HSE06 run on SrAgZnSi₂ (space group I-4m2), (100) face, 8.5 Å thick film (remark: doubtful) finished: electron work function = 3.59 eV
PBEsol run on TaTiSi₂, thin film exposing the (11-20) face, slab thickness ca. 7 Å, Miller indices {110} in the underlying cubic lattice, Al substitution at the outermost Si positions finished: electron work function = 3.74 eV
PBEsol run on CaPdCd (space group Pnma), (100) face, 10.8 Å thick film finished: electron work function = 4.08 eV
r2SCAN run on Ti₄VIr₃ (space group I4/mmm), (100) face, 6.5 Å thick film finished: electron work function = 4.43 eV
r2SCAN+SOC run on NbV₂W₃Mo₆ (space group Cmmm), (010) face, 9.4 Å thick film finished: electron work function = 4.16 eV
r2SCAN run on MgY₅Sc₄ (space group P4/mmm), (110) face, 7.3 Å thick film finished: electron work function = 3.02 eV
PBEsol run on CuFeSb, thin film exposing the (100) face, t ≈ 8 Å, outermost Cu atoms replaced with Au finished: electron work function = 4.67 eV
HSE06 run on Mg₅Y (space group R32), (10-10) face, 9.6 Å thick film finished: electron work function = 3.26 eV
HSE06 run on V₃W₃Ge₂ (space group R32), (10-10) face, 9.8 Å thick film finished: electron work function = 4.23 eV
HSE06 run on manganese monogermanide (space group P6/mmm), (10-11) face, 10.8 Å thick film finished: electron work function = 4.47 eV
LDA run on GeSeTe (space group Pmm2), sheet, 1 layer (remark: doubtful) finished: electron work function = 4.34 eV
HISS+SOC run on ZrNiAuAl (space group P-3m1), (10-10) face, 3.7 Å thick film finished: electron work function = 3.75 eV